When Ba2FeMoO6 (barium iron molybdate) (space group Immm, No. 71) is calculated with r²SCAN+U shifted to the HSE06 gap, the refractive index n along [100] at λ = 589 nm is 2.07, the n<sub>b</sub>(589 nm) is 2.19 and the n (E ∥ c, λ = 589 nm) is 2.04.
When HgTiCl3 (space group P-1) is calculated with r²SCAN+U+rVV10 shifted to the HSE06 gap, the refractive index at 46° from [001] at a wavelength of 589 nm is 2.08, the refractive index for 589 nm light polarised at an angle of 53° to the b-axis is 2.16 and the index of refraction at 589 nm along a principal axis tilted 22° from a is 2.36.
We ran r²SCAN shifted to the HSE06 gap on Zn3FeCr8S16 (space group R3m) and found that its ordinary refractive index at 589 nm is 3.31 and its n (E ∥ c, λ = 589 nm) is 3.18.
When C<sub>12</sub>H<sub>19</sub>Cl<sub>2</sub>N<sub>3</sub>OPd (space group P-1, no. 2) is calculated with r²SCAN+rVV10 shifted to the HSE06 gap, the refractive index at 43° from [001] at a wavelength of 589 nm is 1.67, the refractive index for 589 nm light polarised at an angle of 4° to the b-axis is 1.71 and the index of refraction at 589 nm along a principal axis tilted 47° from a is 1.78.
When CoCrF<sub>6</sub> (space group P-1, no. 2) is calculated with r²SCAN+U shifted to the HSE06 gap, the refractive index for 589 nm light polarised at an angle of 37° to the b-axis is 1.88, the index of refraction at 589 nm along a principal axis tilted 23° from a is 1.95 and the refractive index at 28° from [001] at a wavelength of 589 nm is 2.01.
When CsInGeCl<sub>6</sub> (space group P312, no. 149) is calculated with r²SCAN+rVV10 shifted to the HSE06 gap, the ordinary refractive index at 589 nm is 1.83 and the n (E ∥ c, λ = 589 nm) is 1.80.
When Y(SH)<sub>2</sub>Cl (space group P2<sub>1</sub>/m, no. 11) is calculated with r²SCAN+rVV10 shifted to the HSE06 gap, the index of refraction at 589 nm along a principal axis tilted 46° from a is 2.07, the refractive index at 33° from [001] at a wavelength of 589 nm is 2.11 and the n<sub>b</sub>(589 nm) is 2.13.
We ran r²SCAN shifted to the HSE06 gap on calcite LuBO<sub>3</sub> (space group R-3c, no. 167) and found that its ordinary refractive index at 589 nm is 1.81 and its n (E ∥ c, λ = 589 nm) is 1.76.
We ran r²SCAN shifted to the HSE06 gap on Na<sub>3</sub>CrH<sub>7</sub> (space group Cm, no. 8) and found that its refractive index at 589 nm nearly normal to the ab plane is 1.75, its n<sub>b</sub>(589 nm) is 1.82 and its index of refraction at 589 nm along a principal axis tilted 4° from a is 1.82.
We ran r²SCAN shifted to the HSE06 gap on AgAlO<sub>2</sub> (space group R3m, no. 160) and found that its ordinary refractive index at 589 nm is 2.19 and its n (E ∥ c, λ = 589 nm) is 2.33.
When BaSr(SeO<sub>3</sub>)<sub>2</sub> (space group R-3, no. 148) is calculated with r²SCAN shifted to the HSE06 gap, the ordinary refractive index at 589 nm is 1.85 and the n (E ∥ c, λ = 589 nm) is 1.70.
We ran r²SCAN+rVV10 shifted to the HSE06 gap on Cs2HfCl4F2 (space group C2/m) and found that its index of refraction at 589 nm along a principal axis tilted 8° from a is 1.63, its n<sub>b</sub>(589 nm) is 1.70 and its refractive index at 589 nm nearly normal to the ab plane is 1.70.
When Ac<sub>2</sub>Cu<sub>2</sub>O<sub>5</sub> (space group C2/m, no. 12) is calculated with r²SCAN shifted to the HSE06 gap, the refractive index at 51° from [001] at a wavelength of 589 nm is 1.97, the index of refraction at 589 nm along a principal axis tilted 34° from a is 2.26 and the n<sub>b</sub>(589 nm) is 3.28.
When Ge3H (space group R-3m) is calculated with r²SCAN+rVV10 shifted to the HSE06 gap, the ordinary refractive index at 589 nm is 4.52 and the n (E ∥ c, λ = 589 nm) is 3.14.
When Ce<sub>4</sub>FeO<sub>10</sub> (space group P2/c, no. 13) is calculated with r²SCAN+U shifted to the HSE06 gap, the index of refraction at 589 nm along a principal axis tilted 23° from a is 2.56, the n<sub>b</sub>(589 nm) is 2.76 and the refractive index at 16° from [001] at a wavelength of 589 nm is 2.86.
When Ba<sub>7</sub>B<sub>4</sub>Se<sub>13</sub> (space group C2/c, no. 15) is calculated with r²SCAN+rVV10 shifted to the HSE06 gap, the refractive index at 40° from [001] at a wavelength of 589 nm is 2.39, the index of refraction at 589 nm along a principal axis tilted 40° from a is 2.40 and the n<sub>b</sub>(589 nm) is 2.47.